PET-OMat-S (machine-learned potential) run on TiNi₁₅Al₄ (P4/mmm, no. 123), +1.5% biaxial strain in the (110) plane finished: strain energy = 5.526 meV atom⁻¹, average in-plane stress (tensile positive) = 5.160 GPa
GGA-PBEsol run on vacancy-ordered double perovskite Cs2PtCl6 (Fm-3m), +1.5% biaxial strain in the (001) plane finished: strain energy = 0.569 meV atom⁻¹, average in-plane stress (tensile positive) = 0.277 GPa
MACE-MPA-0 (machine-learned potential) run on CuZnO₂ (R3m, no. 160) finished: formation energy from the elements = -1.02 eV/atom
SevenNet-0 (machine-learned potential) run on Na₂TaNbO₆ (P4/mmm, no. 123) finished: c44 = 67.37 GPa, Hill-averaged Poisson ratio = 0.279, longitudinal acoustic velocity (polycrystalline average) = 7.633 km/s, transverse wave speed cT in a polycrystalline solid = 4.228 km/s, θD from the mean sound velocity = 600.2 K